Computed values

Calculations on CrNb(110) [Pm-3m, No. 221] (d_slab = 10.8 Å) with HSE yield a calculated band gap of 0.00 eV. With GGA-PBEsol, we obtain for TiBaAsPO8 [P3, No. 143] an atomic volume of 13.8 A^3/atom. Calculations on neutral copper on the gold site (CuAu) in Cu4AuZr [F-43m, No. 216] (periodic cell with 24 atoms) with r²SCAN yield a D(E) averaged from about 0.4 eV below to about 0.4 eV above E_F of 0.434 states/eV per atom. With r²SCAN+rVV10, we obtain for manganese at the iridium position (Mn_Ir) (next to 8 Ir and 4 Rh) in RhIr6V [P4/mmm, No. 123] (sublattice concentration 1/24) a ΔE_sub of -0.69 eV. Calculations on Fe2Co3 [R-3m] with r²SCAN (remark: not the ground state) yield a total magnetic moment per atom of 2.12 Bohr magnetons per atom. Calculations on Al3Sc5(100) [I4/mmm, No. 139] (d_slab = 8.7 Å) with GGA-PBEsol yield a surface energy σ of 1.38 J m⁻². Calculations on neutral sulfur on the selenium site (SSe) in a sheet of Hf3S3Se2Te (periodic cell with 36 atoms) with DFT-LDA yield a conduction band minimum below the vacuum level of 5.16 eV. With PET-MAD-S 1.6 (machine-learned potential), we obtain for neutral selenium on the molybdenum site (Se_Mo) (next to 6 S) in V2Mo2S5Se3 [Pm, No. 6] (pure-element reservoirs, 24-atom supercell) (remark: doubtful: it includes the strain energy of another functional's geometry) a defect formation energy of 5.69 eV. With vdW-DF-cx, we obtain for lutetium at the platinum position (LuPt) in A15 PtTi3 (sublattice concentration 1/8) a D(E) averaged from about 0.4 eV below to about 0.4 eV above E_F of 1.273 states/eV per atom. Calculations on monoclinic aluminium niobate(110) (d_slab = 3.6 Å) with mTASK yield a calculated band gap of 5.31 eV. With GGA-PBEsol, we obtain for CuSbSe(100) [Pmn2_1, No. 31] (d_slab = 5.7 Å) a surface energy σ of 0.47 J m⁻². Calculations on neutral copper in an interstitial position (Cu_i) in Pt4Ti4GeSi3 [I-42m, No. 121] (pure-element reservoirs, 24-atom supercell) with MACE-MPA-0 (machine-learned potential) yield a defect formation energy of 0.90 eV. Calculations on lutetium at the hafnium position (LuHf) (site 1 of 2) in SnHfS4 [P3m1, No. 156] (sublattice concentration 1/6) with r²SCAN+D3(BJ) yield an a-axis length of 3.664 Å, a cell length c of 23.51 Å, an avg. dopant–NN distance (6 neighbors) of 2.630 Å and a per-atom volume change ΔV/V_0 of -0.288 %. Calculations on Zn substituting for Ni (site 3 of 3) in Mn2Ni5Ge [Pbam] (1 in 20) with r²SCAN+rVV10 yield a D(E) averaged from about 0.4 eV below to about 0.4 eV above E_F of 0.416 states/eV per atom, a DOS spin polarization near E_F of -16.20 %, a net spin magnetization integrated over the cell of 41.22 Bohr magnetons and a highest spin magnetic moment among all atomic sites of 3.774 Bohr magnetons. With r²SCAN+SOC, we obtain for neutral interstitial zinc (Zn_i) in Zn6Pd3La2 [P31m, No. 157] (pure-element reservoirs, 33-atom supercell) (remark: doubtful: it includes the strain energy of another functional's geometry) a defect formation energy of 0.73 eV. With HSE12s, we obtain for a neutral Ag vacancy (next to 6 Ag, 6 Ca and 2 Sr) in SrCa5Ag6 [P2/m] (24-atom cell) a D(E) averaged from about 0.4 eV below to about 0.4 eV above E_F of 0.601 states/eV per atom. Calculations on PdRhO2 [R-3m, No. 166] with GGA-PBEsol yield an atomic volume of 11.8 A^3/atom. With DFT-LDA, we obtain for the (100) surface of Pb3Sn2SeTe4 [Imm2] (8.9 Å film) a calculated lowest direct bandgap of 0.497 eV. With GGA-PBEsol, we obtain for a neutral B interstitial in Ba2Pd6BSb [C2/m] (30-atom cell) a D(E) averaged from about 0.4 eV below to about 0.4 eV above E_F of 0.478 states/eV per atom. With GGA-PBEsol, we obtain for neutral magnesium on the lithium site (MgLi) (site 1 of 2) in RuMgLi2O4 [P2/m, No. 10] (periodic cell with 32 atoms) a D(E) averaged from about 0.4 eV below to about 0.4 eV above E_F of 0.338 states/eV per atom, a DOS spin polarization near E_F of -67.14 %, a net spin magnetization integrated over the cell of 6.947 Bohr magnetons and a highest spin magnetic moment among all atomic sites of 1.129 Bohr magnetons. Calculations on neutral copper in an interstitial position (Cu_i) in barium diselenite [C2/c, No. 15] (periodic cell with 32 atoms) with r²SCAN+D3(BJ) yield a net spin magnetization integrated over the cell of 1 Bohr magnetons. With GGA-PBEsol, we obtain for aluminum at the cobalt position (AlCo) (16-fold site) in Co2Fe [R3m, No. 160] (sublattice concentration 1/16) an a-axis length of 4.584 Å, a cell length c of 11.04 Å, an avg. dopant–NN distance (16 neighbors) of 2.723 Å and a per-atom volume change ΔV/V_0 of 0.981 %. Calculations on InSe2 [C2/m, No. 12] with HSE03 yield a calculated band gap of 0.76 eV. Calculations on Ti5Ge3 [P6_3/mcm, No. 193] with DFT-LDA yield a D(E) averaged from about 0.4 eV below to about 0.4 eV above E_F of 0.771 states/eV per atom. Calculations on a neutral S vacancy (site 1 of 5) in MgZn5S5Se [P3m1] (36-atom cell) with MN15 yield a calculated largest energy gap near the Fermi level of 4.047 eV and a calculated ε(lowest unoccupied) − ε(highest occupied) of 4.047 eV. Calculations on zinc at the nickel position (ZnNi) (site 3 of 5) in BiSn3Ni12 [P4/mmm, No. 123] (8.33% Zn doping) with PBEsol+DMFT yield a largest paramagnetic-state d-shell local moment at long times of 0.106 Bohr magnetons and a largest instantaneous d-shell magnetic moment of 0.996 Bohr magnetons. With GGA-PBEsol, we obtain for a neutral silicon monovacancy (VSi) (next to 2 Ge and 2 Si) in Ge2Si3 [I4_1, No. 80] (40-atom simulation cell, Ge-rich chemical potentials) a defect formation energy of 2.97 eV. Calculations on Pb2MgS2Se(11-20) [P-3m1, No. 164] (d_slab = 8.1 Å) with r²SCAN yield an ionisation energy of 5.10 eV. Calculations on the (100) surface of SnPtO4 [Cmmm] (9.8 Å film) with BEEF-vdW yield a WF of 7.65 eV. Calculations on Sb4Se3Te3(010) [Immm, No. 71] (d_slab = 6.0 Å) with HISS yield a calculated band gap of 0.00 eV. When bulk Sb2Se1.5Te1.5 (alloy) is measured, the optical gap is 0.09 eV (optical properties). Calculations on Ni2La2Ca [Cmmm, No. 65] with r²SCAN+rVV10 yield an E_form of -0.19 eV/atom. With GGA-PBEsol, we obtain for Ni3Co2Fe3(110) [P4mm, No. 99] (d_slab = 3.4 Å) a D(E) averaged from about 0.2 eV below to about 0.2 eV above E_F of 1.191 states/eV per atom, a DOS spin polarization near E_F of -70.96 % and a highest spin magnetic moment among all atomic sites of 2.949 Bohr magnetons.